Task: estimate the DFT (r2SCAN) result for hexagonal Re (space group P6$_{3}$/mmc, hexagonal) (in tension along [2-1-10], other stresses relaxed) (remark: in r2SCAN the structure is unstable, or nearly so, even before it's strained).
Answer: true stress at 1% tensile strain 4.53 GPa, true stress at 2.5% tensile strain 10.3 GPa, true stress at 5% tensile strain 15.1 GPa and true stress at 7.5% tensile strain 17.6 GPa

Task: estimate the DFT (r2SCAN) result for cubic NNb (space group Fm$\bar{3}$m, cubic) (under a constant hydrostatic pressure of 4 GPa, in tension along [111], other stresses relaxed, stress and strain counted from the hydrostatic state) (remark: in r2SCAN the structure is unstable, or nearly so, even before it's strained).
Answer: true stress at 30% tensile strain 73.9 GPa, true stress at 32.5% tensile strain 80.8 GPa, true stress at 35% tensile strain 87.2 GPa, true stress at 37.5% tensile strain 92.8 GPa, true stress at 40% tensile strain 97.5 GPa and true stress at 42.5% tensile strain 101.3 GPa

Q: What does DFT (PBEsol) give for tetragonal Al$_{3}$Nb (space group I4/mmm, tetragonal) (D022 structure, under a constant hydrostatic pressure of 4 GPa, in tension along [100], other stresses relaxed, stress and strain counted from the hydrostatic state)?
A: The true stress at 1% tensile strain is 2.27 GPa, the true stress at 2.5% tensile strain is 5.61 GPa, the true stress at 5% tensile strain is 10.9 GPa, the true stress at 7.5% tensile strain is 15.8 GPa, the true stress at 10% tensile strain is 19.9 GPa and the true stress at 12.5% tensile strain is 22.9 GPa.

Q: What does DFT (PBEsol) give for tetragonal O$_{2}$Sn (space group P4$_{2}$/mnm, tetragonal) (rutile-type structure, in tension along [100], other stresses relaxed)?
A: The true stress at 15% tensile strain is 17.2 GPa, the true stress at 17.5% tensile strain is 19.5 GPa, the true stress at 20% tensile strain is 21.4 GPa and the true stress at 22.5% tensile strain is 22.7 GPa.

Task: estimate the DFT (PBEsol) result for hexagonal AlNTi$_{2}$ (space group P6$_{3}$/mmc, hexagonal) (MAX-phase structure, in tension along [2-1-10], other stresses relaxed) (remark: past the first instability in r2SCAN).
Answer: true stress at 20% tensile strain 32.3 GPa, true stress at 22.5% tensile strain 33.9 GPa, true stress at 25% tensile strain 34.9 GPa and true stress at 27.5% tensile strain 33.8 GPa

Q: What does DFT (PBEsol) give for tetragonal F$_{2}$Mg (space group P4$_{2}$/mnm, tetragonal) (rutile-type structure, in tension along [001], other stresses relaxed) (remark: past the first instability in r2SCAN)?
A: The true stress at 20% tensile strain is 20.0 GPa, the true stress at 22.5% tensile strain is 20.9 GPa, the true stress at 25% tensile strain is 21.6 GPa, the true stress at 27.5% tensile strain is 22.0 GPa, the true stress at 30% tensile strain is 22.3 GPa and the true stress at 32.5% tensile strain is 22.3 GPa.

Q: What does DFT (PBEsol) give for cubic AlNi$_{3}$ (space group Pm$\bar{3}$m, cubic) (L12 structure, in tension along [110], other stresses relaxed)?
A: The true stress at 1% tensile strain is 2.48 GPa, the true stress at 2.5% tensile strain is 5.52 GPa, the true stress at 5% tensile strain is 8.76 GPa, the true stress at 6.2% tensile strain is 9.52 GPa, the true stress at 7.5% tensile strain is 9.82 GPa and the true stress at 10% tensile strain is 9.45 GPa.

Q: What does DFT (PBEsol) give for tetragonal AlTi (space group P4/mmm, tetragonal) (L10 structure, under a constant hydrostatic tension of 2 GPa, in tension along [001], other stresses relaxed, stress and strain counted from the hydrostatic state) (remark: past the first instability in r2SCAN)?
A: The true stress at 35% tensile strain is 27.6 GPa, the true stress at 37.5% tensile strain is 27.6 GPa, the true stress at 40% tensile strain is 27.3 GPa and the true stress at 42.5% tensile strain is 26.8 GPa.

Q: What does DFT (r2SCAN) give for hexagonal CW (space group P$\bar{6}$m2, hexagonal) (WC-type structure, under a constant hydrostatic pressure of 4 GPa, in tension along [0001], other stresses relaxed, stress and strain counted from the hydrostatic state)?
A: The true stress at 1% tensile strain is 9.44 GPa, the true stress at 2.5% tensile strain is 22.7 GPa, the true stress at 5% tensile strain is 42.4 GPa, the true stress at 7.5% tensile strain is 59.3 GPa, the true stress at 10% tensile strain is 73.8 GPa and the true stress at 12.5% tensile strain is 86.0 GPa.

Q: What does DFT (r2SCAN) give for cubic CdS (space group F$\bar{4}$3m, cubic) (in tension along [111], other stresses relaxed)?
A: The true stress at 1% tensile strain is 0.70 GPa, the true stress at 2.5% tensile strain is 1.77 GPa, the true stress at 5% tensile strain is 3.63 GPa, the true stress at 7.5% tensile strain is 5.55 GPa, the true stress at 10% tensile strain is 7.43 GPa and the true stress at 12.5% tensile strain is 9.14 GPa.

Q: What does RPBE give for cubic Ru (space group Fm$\bar{3}$m, cubic) (under a constant hydrostatic pressure of 8 GPa, in tension along [100], other stresses relaxed, stress and strain counted from the hydrostatic state) (remark: past the first instability in r2SCAN)?
A: The true stress at 10% tensile strain is 30.9 GPa, the true stress at 12.5% tensile strain is 37.0 GPa, the true stress at 15% tensile strain is 42.1 GPa, the true stress at 17.5% tensile strain is 45.8 GPa, the true stress at 20% tensile strain is 48.2 GPa and the true stress at 22.5% tensile strain is 49.2 GPa.

Task: estimate the DFT (PBEsol) result for cubic NSc (space group Fm$\bar{3}$m, cubic) (in tension along [110], other stresses relaxed).
Answer: true stress at 1% tensile strain 3.89 GPa, true stress at 2.5% tensile strain 9.33 GPa and true stress at 5% tensile strain 17.4 GPa

Q: What does DFT (PBEsol) give for HfSi2 (space group Cmcm) (C49 structure, axes c < a < b, in tension along [100], other stresses relaxed) (remark: past the first instability in r2SCAN)?
A: The true stress at 12.5% tensile strain is 18.4 GPa, the true stress at 15% tensile strain is 20.4 GPa, the true stress at 17.5% tensile strain is 21.6 GPa, the true stress at 20% tensile strain is 22.1 GPa, the true stress at 20.6% tensile strain is 22.0 GPa and the true stress at 21.2% tensile strain is 21.9 GPa.

Q: What does RPBE give for hexagonal AlCV$_{2}$ (space group P6$_{3}$/mmc, hexagonal) (MAX-phase structure, in tension along [2-1-10], other stresses relaxed) (remark: past the first instability in r2SCAN)?
A: The true stress at 20% tensile strain is 29.6 GPa, the true stress at 22.5% tensile strain is 30.7 GPa, the true stress at 24.1% tensile strain is 30.8 GPa, the true stress at 25% tensile strain is 30.8 GPa, the true stress at 26.2% tensile strain is 30.4 GPa and the true stress at 27.5% tensile strain is 29.1 GPa.

Task: estimate the RPBE result for cubic NZr (space group Fm$\bar{3}$m, cubic) (under a constant hydrostatic pressure of 4 GPa, in tension along [111], other stresses relaxed, stress and strain counted from the hydrostatic state) (remark: past the first instability in r2SCAN).
Answer: true stress at 22.5% tensile strain 63.6 GPa, true stress at 25% tensile strain 68.8 GPa, true stress at 27.5% tensile strain 73.5 GPa, true stress at 30% tensile strain 77.6 GPa, true stress at 32.5% tensile strain 81.2 GPa and true stress at 35% tensile strain 84.2 GPa

Task: estimate the DFT (r2SCAN) result for cubic AlAs (space group F$\bar{4}$3m, cubic) (in tension along [211], other stresses relaxed).
Answer: true stress at 1% tensile strain 1.19 GPa, true stress at 2.5% tensile strain 2.93 GPa, true stress at 5% tensile strain 5.75 GPa, true stress at 7.5% tensile strain 8.36 GPa, true stress at 10% tensile strain 10.7 GPa and true stress at 12.5% tensile strain 12.8 GPa

Q: What does DFT (PBEsol) give for an ordered alloy with iron at a site fraction x = 1/8 on the titanium sublattice of NTi (space group Fm$\bar{3}$m, cubic) (neutral Ti7FeN8 cell of symmetry Fm-3m, in tension along [100], other stresses relaxed)?
A: The true stress at 1% tensile strain is 4.94 GPa, the true stress at 2.5% tensile strain is 11.4 GPa, the true stress at 5% tensile strain is 20.0 GPa, the true stress at 7.5% tensile strain is 26.2 GPa, the true stress at 10% tensile strain is 29.9 GPa and the true stress at 12.5% tensile strain is 31.8 GPa.

Task: estimate the DFT (PBEsol) result for cubic Ta (space group Im$\bar{3}$m, cubic) (in tension along [110], other stresses relaxed) (remark: past the first instability in r2SCAN).
Answer: true stress at 7.5% tensile strain 11.6 GPa

Task: estimate the optB88-vdW result for WSe2 (space group P63/mmc) (2H polytype, in tension along [0001], other stresses relaxed).
Answer: true stress at 12.5% tensile strain 1.55 GPa and true stress at 15% tensile strain 1.50 GPa

Q: What does DFT (PBEsol) give for cubic CTa (space group Fm$\bar{3}$m, cubic) (in tension along [110], other stresses relaxed) (remark: past the first instability in r2SCAN)?
A: The true stress at 40% tensile strain is 65.1 GPa and the true stress at 42.5% tensile strain is 64.3 GPa.

Task: estimate the DFT (r2SCAN) result for CoAl (space group Pm-3m) (in tension along [211], other stresses relaxed) (remark: run without spin, though a magnetic state lies lower at the highest stress).
Answer: true stress at 15% tensile strain 26.9 GPa, true stress at 17.5% tensile strain 27.7 GPa, true stress at 20% tensile strain 27.7 GPa and true stress at 22.5% tensile strain 27.1 GPa

Q: What does DFT (r2SCAN) give for GaSb (space group F-43m) (in tension along [100], other stresses relaxed)?
A: The true stress at 1% tensile strain is 0.65 GPa, the true stress at 2.5% tensile strain is 1.64 GPa, the true stress at 5% tensile strain is 3.35 GPa, the true stress at 7.5% tensile strain is 5.07 GPa, the true stress at 10% tensile strain is 6.76 GPa and the true stress at 12.5% tensile strain is 8.31 GPa.

Task: estimate the RPBE result for hexagonal B$_{2}$Zr (space group P6/mmm, hexagonal) (AlB2-type structure, in tension along [0001], other stresses relaxed).
Answer: true stress at 1% tensile strain 3.65 GPa, true stress at 2.5% tensile strain 8.89 GPa, true stress at 5% tensile strain 16.9 GPa, true stress at 7.5% tensile strain 23.9 GPa, true stress at 10% tensile strain 29.9 GPa and true stress at 12.5% tensile strain 34.9 GPa

Task: estimate the RPBE result for an ordered alloy with cadmium at a site fraction x = 1/16 on the molybdenum sublattice of Mo (space group Im$\bar{3}$m, cubic) (neutral Mo15Cd cell of symmetry Pm-3m, in tension along [100], other stresses relaxed).
Answer: true stress at 1% tensile strain 2.78 GPa, true stress at 2.5% tensile strain 6.65 GPa, true stress at 5% tensile strain 12.2 GPa, true stress at 7.5% tensile strain 16.6 GPa, true stress at 10% tensile strain 19.5 GPa and true stress at 11.7% tensile strain 19.9 GPa

Q: What does RPBE give for Pd2Si (space group P-62m) (Fe2P-type structure, in tension along [10-10], other stresses relaxed) (remark: the structure may change to another form before the highest stress; past the first instability in r2SCAN)?
A: The true stress at 30% tensile strain is 10.5 GPa, the true stress at 32.5% tensile strain is 10.6 GPa, the true stress at 35% tensile strain is 10.8 GPa, the true stress at 37.5% tensile strain is 11.1 GPa, the true stress at 40% tensile strain is 11.3 GPa and the true stress at 42.5% tensile strain is 11.5 GPa.

Q: What does DFT (PBEsol) give for orthorhombic Si$_{2}$Ti (space group Cmcm, orthorhombic) (C49 structure, axes a < c < b, in tension along [010], other stresses relaxed)?
A: The true stress at 1% tensile strain is 1.85 GPa, the true stress at 2.5% tensile strain is 4.38 GPa, the true stress at 5% tensile strain is 8.04 GPa, the true stress at 7.5% tensile strain is 11.1 GPa, the true stress at 10% tensile strain is 13.8 GPa and the true stress at 12.5% tensile strain is 16.3 GPa.

Task: estimate the RPBE result for tetragonal Al$_{3}$Ta (space group I4/mmm, tetragonal) (D022 structure, under a constant hydrostatic tension of 2 GPa, in tension along [001], other stresses relaxed, stress and strain counted from the hydrostatic state) (remark: past the first instability in r2SCAN).
Answer: true stress at 30% tensile strain 24.9 GPa

Q: What does DFT (PBEsol) give for hexagonal Be (space group P6$_{3}$/mmc, hexagonal) (in tension along [0001], other stresses relaxed)?
A: The true stress at 15% tensile strain is 23.8 GPa, the true stress at 17.5% tensile strain is 23.7 GPa, the true stress at 20% tensile strain is 23.6 GPa, the true stress at 22.5% tensile strain is 23.4 GPa and the true stress at 25% tensile strain is 23.2 GPa.

Task: estimate the RPBE result for an ordered alloy with carbon at a site fraction x = 1/8 on the indium sublattice of InP (space group F$\bar{4}$3m, cubic) (neutral In7CP8 cell of symmetry R3m, in tension along [111], other stresses relaxed) (remark: may be of another magnetic state; the cell distorts with no load, and only one orientation of that was followed).
Answer: true stress at 1% tensile strain 0.67 GPa, true stress at 2.5% tensile strain 1.66 GPa, true stress at 5% tensile strain 3.15 GPa, true stress at 7.5% tensile strain 4.46 GPa, true stress at 10% tensile strain 5.48 GPa and true stress at 12.5% tensile strain 6.16 GPa

Q: What does r2SCAN+rVV10 give for hexagonal BN (space group P6$_{3}$/mmc, hexagonal) (layered hexagonal structure, in tension along [10-10], other stresses relaxed)?
A: The true stress at 15% tensile strain is 89.0 GPa, the true stress at 17.5% tensile strain is 90.7 GPa, the true stress at 20% tensile strain is 89.0 GPa and the true stress at 22.5% tensile strain is 82.0 GPa.

Task: estimate the RPBE result for an ordered alloy with S on 1 of 16 Cu sites in Cu (space group Fm-3m) (neutral Cu15S cell of symmetry Im-3m, in tension along [110], other stresses relaxed).
Answer: true stress at 10% tensile strain 3.37 GPa

Q: What does DFT (PBEsol) give for cubic NiSi$_{2}$ (space group Fm$\bar{3}$m, cubic) (fluorite-type structure, in tension along [100], other stresses relaxed) (remark: past the first instability in r2SCAN)?
A: The true stress at 70% tensile strain is 31.3 GPa.